First-principles data

HfZrI4Cl2 (C2), biaxially strained by -2% in the (001) plane / optB88-vdW (remark: doubtful) / density of states within about 0.2 eV of the Fermi level: 0.507 states/eV per atom
Sr2CdGeN (P21/m), under biaxial strain of -3% in the (001) plane, other dimensions fixed / r2SCAN meta-GGA / density of states within about 0.2 eV of the Fermi level: 0.411 states/eV per atom / mean in-plane stress, positive in tension: -4.235 GPa
Mg2PdGaO6 (R3) / optB86b-vdW / density of states within about 0.2 eV of the Fermi level: 0.596 states/eV per atom
La2Au2CuPt3 (Cm), biaxially strained by +2.4% in the (001) plane / vdW-DF3-opt2 (remark: doubtful) / density of states within about 0.2 eV of the Fermi level: 0.332 states/eV per atom
LiCa2RuO6 (I4/m) / r2SCAN meta-GGA / density of states within about 0.2 eV of the Fermi level: 0.317 states/eV per atom / spin polarisation near the Fermi level: 98.46 % / largest spin moment on one atom: 0.627 μB
RhCu3Al3 (R3m) / r2SCAN+rVV10 / density of states within about 0.2 eV of the Fermi level: 0.380 states/eV per atom
Mn2RuAuSb2 (P-4m2) / r2SCAN meta-GGA / density of states within about 0.2 eV of the Fermi level: 0.533 states/eV per atom / spin polarisation near the Fermi level: 18.38 % / largest spin moment on one atom: 4.057 μB
CaTlO3 (Pm-3m) / rMGGAC / density of states within about 0.2 eV of the Fermi level: 0.200 states/eV per atom
Ti5Mg2 (C2/m), +1.5% [010] uniaxial strain / r2SCAN meta-GGA / density of states within about 0.2 eV of the Fermi level: 1.234 states/eV per atom / energy relative to the unstrained cell: 0.498 meV/atom / uniaxial stress, positive in tension: 0.847 GPa
UWN4 (P4/mmm), biaxially strained by +1% in the (001) plane / WC / density of states within about 0.2 eV of the Fermi level: 0.411 states/eV per atom
Si5C2Ge3 (R3m), +6.75% shear, axes [11-20] and [1-100] / GGA-PBEsol / density of states within about 0.2 eV of the Fermi level: 0.177 states/eV per atom / energy relative to the unstrained cell: 10.74 meV/atom / shear stress: 3.198 GPa
WSbBi (I4/mmm), -0.8% [001] uniaxial strain / SCAN / density of states within about 0.2 eV of the Fermi level: 0.435 states/eV per atom
cobalt digermanide (C2/m), biaxially strained by +2% in the (001) plane / r2SCAN meta-GGA / density of states within about 0.2 eV of the Fermi level: 0.497 states/eV per atom / energy relative to the unstrained cell: 8.097 meV/atom / mean in-plane stress, positive in tension: 4.346 GPa
Lu2BiO2 (I4/mmm), at 8 GPa / HSE06 hybrid DFT / density of states within about 0.2 eV of the Fermi level: 0.084 states/eV per atom
WCu5 (Amm2), biaxially strained by -1.5% in the (100) plane / EV93 / density of states within about 0.2 eV of the Fermi level: 0.532 states/eV per atom
Zr2RuPt3Si4 (P-4m2), at 20 GPa / r2SCAN+rVV10 / density of states within about 0.2 eV of the Fermi level: 0.317 states/eV per atom
HfCoNiSi3 (R3m) / SCAN / density of states within about 0.2 eV of the Fermi level: 0.324 states/eV per atom
Nb2MoRu (P4/mmm) / OFR2 / density of states within about 0.2 eV of the Fermi level: 0.469 states/eV per atom / mean Fermi velocity: 3.858 10⁵ m/s
Sc2Ir3PdSi4 (P-4m2) / PBEsol+U / density of states within about 0.2 eV of the Fermi level: 0.410 states/eV per atom
Ge4SiC5 (Cm), +1.5% uniaxial strain along [010], other dimensions held / GFN1-xTB (tight binding) / density of states within about 0.2 eV of the Fermi level: 0.115 states/eV per atom
MgNbRh2 (Fm-3m) / HISS / density of states within about 0.2 eV of the Fermi level: 0.567 states/eV per atom / mean Fermi velocity: 3.851 10⁵ m/s / elastic constant C11: 113.9 GPa / elastic constant C12: 253.5 GPa / elastic constant C44: 85.73 GPa
AuSnBi (R-3m) / HSE06+D3(BJ) / density of states within about 0.2 eV of the Fermi level: 0.356 states/eV per atom
Mo2CoGe (F-43m), lattice fixed to that of Fe2CoGe / GGA-PBEsol / density of states within about 0.2 eV of the Fermi level: 0.841 states/eV per atom / mean Fermi velocity: 2.622 10⁵ m/s / spin polarisation near the Fermi level: 22.62 % / largest spin moment on one atom: 0.268 μB
Co2AgGe4 (R-3m) / GGA-PBEsol / density of states within about 0.2 eV of the Fermi level: 0.455 states/eV per atom / shear modulus (Hill average): 45.86 GPa / Young's modulus (Hill average): 122.0 GPa / elastic constant C11: 176.7 GPa / elastic constant C12: 102.4 GPa / elastic constant C13: 70.82 GPa